Computed values

Q: What does HSE06 on r2SCAN geometries give for zirconium-doped Ga2O3 in the α (R-3c) phase (Zr on 6.25% of Ga sites, 2.6×10²¹ Zr atoms per cm³) (periodically doped with neutral impurities, r2SCAN cell parameters from before doping, excluding SOC) (remark: not checked against measurements)?
A: The impurity potential seen by electrons 1.91 eV from EC at a crystal momentum transfer of 0.86 Å⁻¹ (rms matrix element × V_cell) is 20 eV Å³.

Q: What does r2SCAN give for a selenium dopant on an oxygen site in β-Ga2O3 (C2/m, #12) (O site with 4 Ga ligands, mean bond length 2.01 Å, net spin moment 1 μB when the charge is +5 and 0 μB when it is +4) (remark: it has rearranged away from the named sites; one charge is never the lowest (negative U); an unsure charge correction; one charge would lose its carrier to a band; such values missed their lab check)?
A: The effective phonon energy ħΩ in charge state +5, along the +5/+4 configuration coordinate is 28 meV, the Franck–Condon relaxation energy in charge state +4 after a vertical transition from charge state +5 is 1.33 eV, the Huang–Rhys S of the final charge state +4 after a vertical transition at the geometry of charge state +5 is 37, the effective phonon energy ħΩ in charge state +4, along the +5/+4 configuration coordinate is 31 meV and the luminescence band width at 0 K for capture of an electron by the defect with charge +5 is 0.57 eV.

Task: estimate the r2SCAN result for a hydrogen–titanium defect pair (H_i–Ti_Hf) in ordered Hf0.5Zr0.5O2 (Pc, #7) (defect with net charge +1 in the polar orthorhombic polymorph, (001) planes occupied alternately by hafnium and zirconium).
Answer: Bader effective charge of an individual O atom at a distance of 3.1 Å from the defect center -1.35 e, Bader effective charge of an individual Zr atom at a distance of 3.1 Å from the defect center 2.65 e, Bader effective charge of an individual Hf atom at a distance of 3.1 Å from the defect center 2.65 e, Bader effective charge of an individual Hf atom at a distance of 3.2 Å from the defect center 2.65 e, Bader effective charge of an individual O atom at a distance of 3.3 Å from the defect center -1.34 e and average net Bader charge of 2 oxygen atoms at a distance of 3.6 Å from the defect centre -1.35 e

Task: estimate the r2SCAN with semicore states result for an O atom (bonded to 2 In and 2 Zn at 1.97 to 2.24 Å) in amorphous ternary oxide containing indium and zinc in a mole ratio of 1 to 3 (defect-free quenched configuration #5) (remark: such values missed their lab check; a learned potential made the glass).
Answer: oxygen-17 quadrupolar coupling C_Q 2.41 MHz

Q: What does DD-r2SCAN + one-dimensional multiphonon theory with HSE06 coupling give for C on Si's site next to P on Si's site in 4H-SiC (P63mc) (on the quasi-cubic site of Si and the quasi-cubic site of Si, net spin 1 μB at charge 0 and 0 μB at charge -1) (remark: one charge is never the lowest (negative U); such values missed their lab check badly, and real capture can be far faster)?
A: The direct nonradiative multiphonon electron capture cross section at room temperature, initial charge state 0 is 7e-15 cm².

Task: estimate the r2SCAN+rVV10 result for the band of the C-C stretch of CH3 bonded to C (mixed with the C-C stretch of CH2 bonded to C and Si; one mode per cell) at the reacting site after the step O-H* + Si(nPr)Cl3 → O-Si(nPr)Cl2* + HCl on (101) surface of α-cristobalite SiO2 with 4.9 Q³ silanols/nm² (A_cell = 1.6 nm²) (remark: the product may have lower forms).
Answer: average interatomic distance in the bonds that stretch 1.523 Å, Cartesian harmonic force constant k coupling the two atoms along their bond 18.4 eV/Å² and share of the assigned vibration in the band 68 %

Q: What does PBEsol give for the band of the umbrella of CH3 bonded to C (mixed with the antisymmetric deformation of CH3 bonded to C; the lower in wavenumber of 2 such; one mode per cell) at the reacting site before the step Et* + H* → C2H6 (earlier: C2H6 dissociates at a bond to H) on bare (110)-oriented Mo (A_cell = 1.1 nm²) (remark: such values missed their lab check in r2SCAN+rVV10)?
A: The harmonic vibrational frequency is 1359 cm-1.

Q: What does RPBE on rescaled rev-vdW-DF2 geometries give for interstitial fluorine just below the silicon-terminated (021) surface of ZrSi2 (axes c < a < b, the most weakly bound atom of an adsorbed layer of 9.8 F atoms/nm² (6 per cell), with the others left on the surface, most stable site up to 2.58 Å deep) (remark: the same calculation in rev-vdW-DF2 missed its lab check on pure metals; metastable, as a structure with a displaced host atom lies lower)?
A: The E − E(F on surface) is 2.93 eV.

Task: estimate the r2SCAN ΔSCF on r2SCAN+rVV10 geometries result for a C atom (bonded to 2 H, N and C; C-N 1.48 Å, C-C 1.52 Å) of intact adsorbed Hf(NEtMe)4 on uncovered (111) face of In2O3 in its bixbyite form (surface concentration Γ = 0.56 nm⁻²) (remark: not checked against measurements).
Answer: C 1s chemical shift referenced to the carbon atom bonded to 2 H, N and C in the free tetrakis(ethylmethylamido)hafnium molecule 0.32 eV, initial-state contribution to the C 1s core-level shift relative to C bonded to 2 H, N and C in gaseous Hf(NEtMe)4 1.60 eV and final-state effect on the C 1s core-level binding-energy shift relative to C bonded to 2 H, N and C in gas-phase tetrakis(ethylmethylamido)hafnium (TEMAH) -1.28 eV

Q: What does RPBE at r2SCAN's lattice give for a hydrogen–strontium defect pair (H_i–Sr_La) in rhombohedral LaAlO3 (charge 0, C1 symmetry, local vibrational mode: the 3rd highest of 3, a bend or wag of H across its bond to O)?
A: The harmonic frequency is 998 cm-1.

Task: estimate the r2SCAN result for an O atom (bonded to 2 In and 1 Ga; 3.12 Å from the defect) at an O vacancy holding one H (charge -1; as H on metal; the missing O was bonded to 2 In and 2 Ga; nearest metals Ga at 1.6 Å, Ga at 1.7 Å, In at 2.5 Å, In at 2.9 Å and In at 3.5 Å) in In-Ga-Zn oxide (amorphous, 3:2:1 metal atomic ratio) (remark: not checked against measurements; a learned potential made the glass; metals trap two of the electrons, and in HSE06 such forms are almost never as stable as charge +1; includes a lasting rearrangement of the glass; without the cell's charged background, about 0.2 eV higher per unit of positive charge; with the core hole its sign may differ).
Answer: ΔEB(O 1s, initial state) with respect to the pristine-film O average -0.10 eV and O 1s BE shift (initial state only, same atom, defective minus pristine) -0.13 eV

Q: What does rev-vdW-DF2 give for Ta(N(CH3)2) adsorbed on Al-terminated Al3Ta(110) precovered with 17.2 Al per nm² (1.4 nm² cell) (remark: this method missed its lab check on clean surfaces; the surface itself rearranges; an adsorbed state may be short-lived)?
A: The energy of formation from Ta(s), CH4(g), NH3(g) and H2(g) is 2.15 eV and the ΔE_ads relative to the clean surface (positive = weaker adsorption) is -0.31 eV.

Task: estimate the ωB97M-V/SMD//B3LYP-D4 result for Si(GeH3)(OH)2–GeH3 + H2O (aqueous Si–Ge cleavage, SiGe cluster model) (4 additional explicit water molecules, pure water, associative mechanism) (remark: this method missed its lab check; ωB97M-V's barriers for Ge and SiGe are far above those from measured etch rates).
Answer: electronic part (gas phase) of the Gibbs activation barrier at 25 °C 58.7 kJ/mol, continuum solvation term of the activation Gibbs energy ΔG‡ at 25 °C -37.6 kJ/mol, ZPE contribution to ΔG‡ at 25 °C -2.8 kJ/mol, finite-temperature enthalpy correction to the Gibbs free energy barrier (without ZPVE) at 25 °C -2.7 kJ/mol and entropic contribution (−TΔS‡) to the Gibbs free energy of activation at 25 °C 53.8 kJ/mol

Q: What does r2SCAN+rVV10 give for a single W adatom on Ta(110) with Bi in a quarter of its top layer (remark: this method missed its lab check on metal adatoms; a lower site may have been missed; the adatom is metastable, as it's lower once it enters or rearranges the surface; probably depends on the cell's size; the added element's arrangement is assumed)?
A: The E_ads (vs. isolated atom, negative = bound) is -5.529 eV.

Task: estimate the r2SCAN+rVV10 result for a shorted capacitor of polar (Pca21) ZrO2 (001) between O-ended IrO2(100) electrodes (8 cation planes thick, rutile IrO2 strained to fit the film, single domain, polarization counted from cubic fluorite, polarized from bottom to top, with one O moved from the film's outermost layer into the electrode at the bottom interface, one per 80 Å², neutral cell, planes counted from the interface that the polarization points away from) (remark: not checked against measurements; an electrode reconstructed; the film didn't stay uniform, so its phase and any polarization are only the starting ones).
Answer: PDOS of cation plane 1 at the Fermi level 0.033 per eV per cation, PDOS of cation plane 2 at the Fermi level 0.0021 per eV per cation, PDOS of cation plane 3 at the Fermi level 0.00017 per eV per cation, PDOS of cation plane 4 at the Fermi level 1.5e-05 per eV per cation, PDOS of cation plane 5 at the Fermi level 1.3e-05 per eV per cation and PDOS of cation plane 6 at the Fermi level 0.00013 per eV per cation

Q: What does r2SCAN give for a Zn atom (bonded to 6 O; to 5 O without the defect; 2.76 Å from the defect) at interstitial H (charge -1; as a hydroxyl; nearest metals Zn at 2.4 Å, Zn at 2.5 Å, Zn at 2.7 Å, Zn at 2.8 Å and Zn at 2.8 Å) in amorphous ternary oxide containing indium and zinc in a mole ratio of 1 to 5 (remark: not checked against measurements; a learned potential made the glass; it may ionize in a larger cell; metals trap two of the electrons, and in HSE06 such forms are almost never as stable as charge +1; without the cell's charged background, about 0.2 eV higher per unit of positive charge; with the core hole its sign may differ)?
A: The ΔEB(Zn 1s, initial state) with respect to the pristine-film Zn average is -0.23 eV and the Zn 1s BE shift (initial state only, same atom, defective minus pristine) is -0.13 eV.